Calculations on the recoil ejection of AlF from the surface of fluorinated α-Al2O3(0001), with 15.3 bridging F per nm², then modified (O replaced by 2 F: 0.7 per nm²) (17.78 eV recoil of AlF as a whole along the outward surface normal, 3 Al-F bonds to the surface, Al 1.63 Å below the highest atom, 1.37 nm² cell, 0 K, single trajectory, departing fragment = kicked atoms plus any ligands still attached, minus any atoms that broke away) with r2SCAN molecular dynamics yield a magnetic moment within the departing fragment's atomic spheres at 77.67 fs of 0.36 Bohr magnetons and a magnetic moment within the departing fragment's atomic spheres at 104.21 fs of 0.17 Bohr magnetons.
Calculations on interstitial hafnium diffusion in rutile O2Sn in P42/mnm (path: the lowest for long-range travel along one line, charge +4) with r2SCAN meta-GGA (remark: a rival form or path lies close; not checked against measurements) yield an Em(ΔV/V0 = -1.5%, hydrostatic strain) of 1.216 eV, an Em(ΔV/V0 = +1.5%, hydrostatic strain) of 1.141 eV, a diffusion barrier at -2% equibiaxial strain in the (001) plane of 1.446 eV, a diffusion barrier at +2% equibiaxial strain in the (001) plane of 0.894 eV, a migration energy at -1% strain under uniaxial stress along [100], most favorable orientation of 1.326 eV and a migration energy at +1% strain under uniaxial stress along [100], most favorable orientation of 1.265 eV.
Calculations on a Zn atom (bonded to 4 O; to 5 O without the defect; 2.44 Å from the defect) at an O vacancy with one H 3.6 Å away (charge -1; as H on metal; the missing O was bonded to 2 In and 2 Zn; the metals nearest to the vacant site are In at 1.8 Å, In at 2.1 Å, Zn at 2.3 Å, Zn at 2.4 Å and In at 3.5 Å) in a-InGaZnO (In:Ga:Zn = 1:1:4) with HSE06 on r2SCAN geometries (remark: such values missed their lab check; a learned potential made the glass; it may ionize in a larger cell; metals trap two of the electrons, and in HSE06 such forms are almost never as stable as charge +1) yield a ⁶⁷Zn quadrupolar coupling constant C_Q of 37.6 MHz.
With r2SCAN on HSE06 geometries, we obtain for the chlorine–gallium complex (ClO–GaZr) in monoclinic O2Zr in P21/c (charge -1, spin 1/2, on the O site with 3 Zr at a mean 2.09 Å, about C1 symmetry, nucleus: Zr with 7 O at 2.07 to 2.27 Å, 3.18 Å from the atom with the most spin) (remark: not checked against measurements; this charge is never the stable one) an e²qQ/h (⁹¹Zr) of -11.6 MHz.
Calculations on interstitial H in amorphous InGaZnO4 of low density (5.24 g/cm³) (168-atom sample no. 8) with HISS + transition-state theory with r2SCAN prefactors (remark: a learned potential made the glass; the activation energy is too high, to judge by measurements) yield a defect diffusivity at 100 °C in charge state +1, as log10(D in cm²/s) of -22.4, a defect diffusivity at 200 °C in charge state +1, as log10(D in cm²/s) of -17.9, a defect diffusivity at 300 °C in charge state +1, as log10(D in cm²/s) of -15.0 and a defect diffusivity at 400 °C in charge state +1, as log10(D in cm²/s) of -13.0.
With optB88-vdW//rev-vdW-DF2, we obtain for the reaction Rh(C2H4)2(Cp)* + H* → Rh(C2H4)2* + CpH* on Rh(100) (remark: the same calculation in rev-vdW-DF2 missed its lab check; an adsorbate's ring lies on the surface, and has nearly left its metal; the path may rise further; the barrier may be far too high, as the path may not begin at the reactant's lowest pose; only an estimate, as no saddle converged) an energy barrier measured from the isolated adsorbed reactants of 0.98 eV.
With rev-vdW-DF2, we obtain for a parallel bilayer of GaSe-type InTe in AbbA BccB stacking (stacking sequence read from the bottom up, capital letters denote anions) (remark: not checked against measurements) a potential step (top vacuum minus bottom vacuum) of -44.3 mV, an interlayer shear frequency ωS in the rigid-layer model of 12.4 cm^-1, a rigid-layer breathing mode frequency of 20.3 cm^-1 and a site-averaged interlayer electrostatic potential difference φ_upper − φ_lower of -45.2 mV.
With TASK, we obtain for an N vacancy with added H near the interface of Si2N2O on Si(001) (0.2 Å into the Si from interface 1) (remark: one site in one model; one charge is only metastable; the defect moves or rebonds away from this site; includes a wider rearrangement of the stack; the same calculation in HSE06 missed its lab check) a (+1/0) charge transition level above the Si VBM of -0.80 eV.
With RPBE//rev-vdW-DF2, we obtain for MoI4 on the Si-terminated (110) surface of Mo3Si precovered with 5.9 I/nm² (A = 1.35 nm²) (remark: the same calculation in rev-vdW-DF2 missed its lab check on clean surfaces; it may split as it lands; it binds differently on the clean surface) an E_ads − E_ads(clean surface), positive if weaker of 2.31 eV.
Calculations on an antiparallel bilayer of CdI2-type ZnBr2 on PtSe2 in AbC BaC stacking (sites lettered from the bottom, anions in capitals, strained to a common lattice) with optB86b-vdW (remark: not checked against measurements) yield a potential step (top vacuum minus bottom vacuum) of 147.2 mV, an interlayer shear frequency ωS in the rigid-layer model of 13.4 cm^-1 and a rigid-layer breathing mode frequency of 26.4 cm^-1.
With PBEsol on HSE06 geometries, we obtain for the lanthanum–zirconium complex (LaHf–ZrHf) in ferroelectric orthorhombic HfO2 (charge 0, spin 1/2, about C1 symmetry, nucleus: Zr with 7 O at 1.98 to 2.31 Å, part of the defect, 3.69 Å from the atom with the most spin) (remark: a lower, rearranged state exists; the electron may be partly the host's own) an e²qQ/h (⁹¹Zr) of 29.8 MHz and a Voronoi spin population of the atom of 0.000 electrons.
Calculations on cubic NNb in Fm-3m (under isotropic tensile stress) with r2SCAN meta-GGA (remark: in r2SCAN the structure is unstable, or nearly so, even before it's strained) yield an elastic strain energy per atom at an average linear strain of 0.8% of 6.1 meV/atom, an elastic strain energy per atom at an average linear strain of 2% of 36.4 meV/atom, an elastic strain energy per atom at an average linear strain of 4% of 136.4 meV/atom, an elastic strain energy per atom at an average linear strain of 6% of 287.7 meV/atom, an elastic strain energy per atom at an average linear strain of 8% of 480.0 meV/atom and an elastic strain energy per atom at an average linear strain of 10% of 704.5 meV/atom.
With RPBE on rescaled r2SCAN geometries, we obtain for an extra N atom in amorphous W4N (mean over cells, most stable site half filled in equilibrium with ideal N2 gas) (remark: not checked against measurements; the glass itself settled at a site, which makes this unsure; a learned potential made the glass) a common logarithm of the gas pressure p (bar) at 25 °C of -19.4, a common logarithm of the gas pressure p (bar) at 100 °C of -13.6 and a common logarithm of the gas pressure p (bar) at 400 °C of -3.5.
Calculations on a Zn atom (bonded to 4 O; 3.47 Å from the defect) at an O vacancy holding one H (charge -1; as H on metal; the missing O was bonded to 1 In, 1 Ga and 1 Zn; nearest metals Ga at 1.5 Å, In at 1.9 Å, Zn at 2.4 Å, Ga at 3.4 Å and Ga at 3.6 Å) in a-InGaZnO (In:Ga:Zn = 2:1:1) with r2SCAN meta-GGA (remark: not checked against measurements; a learned potential made the glass; it may ionize in a larger cell; metals trap two of the electrons, and in HSE06 such forms are almost never as stable as charge +1; without the cell's charged background, about 0.2 eV higher per unit of positive charge; with the core hole its sign may differ) yield a Zn 1s binding energy shift without final-state effects, relative to the Zn average in the defect-free film of -0.33 eV and a Zn 1s BE shift (initial state only, same atom, defective minus pristine) of -0.22 eV.
With r2SCAN (VASP), we obtain for Au on Ag's site at the coherent twin boundary on (111) in Ag in Fm-3m a net atomic charge of Au from Bader analysis, site nearest the fault plane of -0.4 e, a minimum Au–Ag separation for the site nearest the fault plane of 2.906 angstrom, an off-center displacement of Au at the site closest to the fault plane of 0.00 angstrom, a Bader charge on Au in the bulk-like region far from the fault of -0.4 e, a d_min(Au–Ag) far from the fault of 2.906 angstrom and an off-center displacement of Au far from the fault of 0.00 angstrom.
With optB88-vdW//rev-vdW-DF2, we obtain for Si3H8 adsorbed on the Si-terminated TaSi2(10-12) surface precovered with 11.8 Si atoms/nm² (A = 1.53 nm²) (remark: the same calculation in rev-vdW-DF2 missed its lab check on clean surfaces) an adsorption energy, with more negative values meaning stronger binding of -0.77 eV.
With rev-vdW-DF2//r2SCAN+rVV10, we obtain for the removal of one surface atom as PdF2(g) on F-adsorbed Pd(111) (θ = 3.8 F/nm², initially adsorbate-free surface) (cell area 0.79 nm²) (remark: not checked against measurements; an upper bound; its electronic state is in doubt; r2SCAN+rVV10's magnetism here may be an artefact) a removal energy at the easiest site found, with any ligands taken from the surface of 4.05 eV.
Calculations on near-interface In_Si in an a-SiO2/a-InGaZnO4 stack (at a depth of 0.9 Å in amorphous SiO2 from interface 2, 4-fold coordinated by O) with r2SCAN meta-GGA (remark: one site in one model; one charge is only metastable; includes a wider rearrangement of the stack; involves a charge at which the stack's own anions bond to each other; not converged with the cell's size; the same calculation in HSE06 missed its lab check) yield an Et − Ev (+1/0), a-InGaZnO4 of -0.96 eV.
With r2SCAN-D4/SMD//B3LYP-D4, we obtain for the aqueous cleavage of the Si-Si bond of Si(OH)3-SiH2CH3 (a cluster model of carbon-doped silicon) by HF (3 further explicit waters, etchant at 1 mol/L, associative path) (remark: this method missed its lab check) a Gibbs energy of activation at 25 °C taken as the largest increase from the reactants or any preceding minimum of 97.0 kJ mol⁻¹ and a decadic logarithm of the Eyring–Polanyi rate per bond in s⁻¹ at 25 °C with etchant at 1 mol dm⁻³ of -4.2.
Calculations on Zn on Ga's site near the interface of Al2O3 on cation-terminated In0.5Ga0.5As(001) (3.4 Å into the In0.5Ga0.5As from interface 1, the upper cation-terminated (001) face of In0.5Ga0.5As against Al2O3) with HISS (remark: one site in one model; shallow levels aren't counted) yield a stable charge state q for EF anywhere in the In0.5Ga0.5As band gap of -1 e.
Calculations on the gas-phase abstraction Cu(hfac)(cod) + H → Cu(cyclo[CH2CH2CHCHCH2CHCHCH])(hfac) + H2 (cod: 1,5-cyclooctadiene, hfac: hexafluoroacetylacetonate) with ωB97M-V//ωB97X-D3(BJ) (remark: this method missed its lab check on transition metals' reaction enthalpies) yield a 298 K reaction enthalpy of -69.5 kJ mol⁻¹, a reaction Gibbs energy ΔrG at 100 °C and 1 bar of -78.8 kJ mol⁻¹, a reaction Gibbs energy ΔrG at 200 °C and 1 bar of -81.4 kJ mol⁻¹, a reaction Gibbs energy ΔrG at 300 °C and 1 bar of -84.2 kJ mol⁻¹ and a reaction Gibbs energy ΔrG at 400 °C and 1 bar of -87.0 kJ mol⁻¹.
Calculations on an ordered monolayer of the silanetriol C6H3F5O3Si (O-H* + R-Si(OH)3 → O-Si(OH)2R* + H2O, R = pentafluorophenyl) on α-quartz SiO2(0001) surface with a geminal silanol density of 9.7 nm⁻² (3.25 molecules/nm², 2 per cell) with r2SCAN+rVV10 on rev-vdW-DF2 geometries (remark: not checked against measurements; the silanes aren't cross-linked; includes a rearrangement of the surface) yield an average reaction energy per adsorbate (uncoated surface and gas as reference, negative = favourable) of -0.73 eV.
Calculations on an O atom (bonded to 3 Ga at 1.87 to 1.92 Å; 3.0 Å from the defect's centre; 4.6 Å into the amorphous InGaZnO4 from the other interface) at an O vacancy (charge +2; 6.5 Å into the amorphous InGaZnO4 from the interface) in a stack of all-amorphous HfO2-on-InGaZnO4 stack with PBEsol ΔSCF on HSE06 geometries (remark: atoms' shifts narrowly missed their lab check; one small model of the interface) yield an O 1s chemical shift relative to the same atom in the absence of the defect of 0.19 eV, an initial-state contribution to the O 1s core-level shift relative to the same atom without the defect of 0.19 eV and a core-hole screening contribution to the O 1s shift with respect to the same atom in the absence of the defect of 0.00 eV.
Calculations on an O atom (bonded to 2 Si at 1.65 to 1.66 Å and 1 Zr at 2.37 Å; 3.6 Å from the defect's centre; 0.7 Å into the amorphous SiO2 from the interface) at interstitial H (charge +1; 0.9 Å into the amorphous ZrO2 from the interface) in a stack of amorphous ZrO2 on amorphous SiO2 with HSE06 hybrid DFT (remark: one small model of the interface; includes a wider rearrangement of the stack) yield a ground-state IAO charge of O of -0.90 e.
With HSE06 hybrid DFT, we obtain for the hydrogen–oxygen complex (H_{i}–O_{i}) in zinc blende GeSi (atomically ordered alloy, net magnetization 0 μB/cell (q = +1), 1 μB/cell (q = 0), metastable structure at q = 0) (remark: one charge is never the lowest (negative U); one charge would lose its carrier to a band; depends on the cell's size; such energies were too low in their lab check) a vertical emission energy for radiative capture of a hole by the defect in charge state 0 of 1.07 eV.
With ωB97M-V//ωB97X-D3(BJ), we obtain for the gas-phase dissociative ionization e⁻ + LaCl3(NMe3) → LaCl2(NMe3)⁺ + Cl + 2 e⁻ (remark: not checked against measurements) a thermochemical threshold at 0 K of 10.63 eV.
Calculations on a periodic (111) heterostructure of alternating BaTiO3 and CaTiO3 perovskite layers (1:1 layering, zero stress, R3, pc axes labelled a ≤ b ≤ c) with PBEsol on r2SCAN+rVV10 geometries (remark: not checked against measurements) yield an a-axis Born effective charge averaged over the Ba atoms of 2.73 e, a bb component of the Born effective charge tensor averaged over Ba sites of 2.73 e, a site-averaged BEC of Ba along c of 2.73 e, an a-axis Born effective charge averaged over the Ca atoms of 2.57 e, a bb component of the Born effective charge tensor averaged over Ca sites of 2.57 e and a site-averaged BEC of Ca along c of 2.57 e.
Calculations on beryllium on the silicon site (BeSi) in hexagonal NbSi2 in P6222 with r2SCAN meta-GGA (remark: not checked against measurements) yield a heat of solution of beryllium (references: bulk Be and bulk Si) of 0.77 eV.
With DFT-LDA, we obtain for anatase TiO2 with 1 Gd for Ti and 1 interstitial H in 16 formula units (lowest arrangement found, stress-free, space group P1, the ideal anatase cell's axes a ≤ b, single domain at 0 K and fixed strain) (remark: the same calculation in r2SCAN+rVV10 missed its lab check; functionals disagree on whether it's polar; the cell is polar, so this may be a frozen ferroelectric's response) a Tr(ε_static)/3 of 43.0, a static dielectric constant along a of 46.5, a static dielectric tensor component εbb of 55.4 and a c-axis static dielectric constant of 27.2.
With HISS, we obtain for the fluorine–manganese complex (FN–MnGa) in wurtzite GaN (net magnetization 4 μB (q = +2), 5 μB (q = +1)) (remark: from an extrapolated curve; such barriers missed their lab check, and real ones can be far lower) a ΔEb for hole capture, q = +1 (classical, from potential energy curves along the configuration coordinate) of 0.00 eV.
With PBEsol on r2SCAN geometries, we obtain for one impact of a neutral 50 eV Ar atom on AlN(0001), with NH2 on three in four of the top Al atoms and NH3 on the rest (incident along the normal, on a line that passes 0.88 Å from H 0.5 Å above the top and 0.77 Å from H 0.3 Å above the top, slab at 0 K, at the moment of the greatest force on the projectile) (remark: not checked against measurements; one trajectory, not a mean) a P.E. w.r.t. the resting slab and a non-interacting projectile of 12.82 eV.
Calculations on F migration by the interstitial mechanism in V2N in P-31m (at the highest saddle for diffusion within the (001) plane, F next to 6 V and 2 N) with r2SCAN meta-GGA yield a net Bader charge of fluorine of -0.86 e and a QTAIM atomic basin volume of F of 8.0 Å³.